Calculations on amorphous Hf0.5Ti0.5O1.45N0.36 on GaN with r2SCAN with hybrid band edges (remark: a learned potential made the glass; this method failed a lab check: barrier for electrons) yield an electron barrier of 0.819 eV.
Calculations on LaPO4 deposited on Ge with r2SCAN with hybrid band edges (remark: a learned potential made the glass; this method failed its lab check) yield an electron barrier of 3.884 eV and a hole barrier of 2.993 eV.
With r2SCAN with HSE06 band edges, we obtain for the interface between NbB and Si(110) (remark: this method failed its lab check) an electron barrier of 0.50 eV and a hole barrier of 0.62 eV.
Calculations on the interface between NbPt2 and AlGaSb2(001) with r2SCAN with HSE06 band edges (remark: this method failed its lab check) yield an electron barrier of 0.54 eV and a hole barrier of 0.31 eV.
With r2SCAN+rVV10 with HSE06 band edges, we obtain for the CoAl(111) (Pm-3m)/Sr3P2O8(0001) (R-3m) interface (remark: this method failed a lab check: a barrier's change between two metals on one substrate) an electron barrier of 3.83 eV and a hole barrier of 3.71 eV.
With r2SCAN+rVV10 with HSE06 band edges, we obtain for the PrMg(100) (Pm-3m)/ZnGa2Te4(100) (I-4) interface (remark: this method failed a lab check: a barrier's change between two metals on one substrate; 4f levels left out) an electron barrier of 0.63 eV and a hole barrier of 0.91 eV.
With r2SCAN with HSE06 band edges, we obtain for the interface between Sb and BeTe(110) (remark: this method failed a lab check: a barrier's change between two contacts on one III–V crystal; this method failed a lab check: a barrier's change between two nitrides or other such compounds on Si or Ge) an electron barrier of 1.73 eV and a hole barrier of 0.68 eV.
With r2SCAN+rVV10 with HSE06 band edges, we obtain for the Ru4Si3(010) (Pnma)/BaAl2O4(10-10) (P6322) interface (remark: this method failed a lab check: a barrier's change between two metals on one substrate) an electron barrier of 2.61 eV and a hole barrier of 3.02 eV.
With r2SCAN+rVV10 with HSE06 band edges, we obtain for the IrO2(110) (P42/mnm)/HgCdTe2(001) (P-4m2) [zincblende (100)] interface (remark: this method failed a lab check: a barrier's change between two metals on one substrate) an electron barrier of -0.03 eV and a hole barrier of 0.46 eV.
With r2SCAN+rVV10 with HSE06 band edges, we obtain for the TiIr3(110) (Pm-3m)/Ca2SnO4(101) (Pbam) interface (remark: this method failed a lab check: a barrier's change between two metals on one substrate) an electron barrier of 1.78 eV and a hole barrier of 2.69 eV.
With r2SCAN+rVV10 with HSE06 band edges, we obtain for the TiAlN2(001) (P4/mmm) [rock salt (100)]/AlInP2(100) (P-4m2) [zincblende (110)] interface (remark: this method failed a lab check: a barrier's change between two metals on one substrate) an electron barrier of 0.87 eV and a hole barrier of 1.31 eV.
With r2SCAN+rVV10 with HSE06 band edges, we obtain for Fddd TiSi2(001) on I-4 InPS4(100) (remark: this method failed a lab check: a barrier's change between two metals on one substrate) an electron barrier of 1.76 eV and a hole barrier of 1.70 eV.